DFT results

HfTiO4 (space group Cm), +2% biaxial strain in the (010) plane
functional: PW91
computed smallest direct gap: 3.200 eV

W2SSe3 (space group P2/m, No. 10), ε_biax = -1% in the (001) plane
functional: HSE06@PBE
computed smallest direct gap: 1.538 eV